Simulation summary

Formula & Functional & Remark & Hopping diffusion barrier in the easiest direction [eV] \\
\hline
a single Sn adatom on bare TiN(100) & r2SCAN+rVV10 & this method missed its lab check on barriers; the program warned about an electronic state & 0.786 \\
single Rh adatom atop a coherently strained Ir monolayer on Rh(111) & r2SCAN+rVV10 & not checked against measurements; the program warned about an electronic state; the slab's magnetism may be an artefact; the added element's arrangement is assumed & 0.250 \\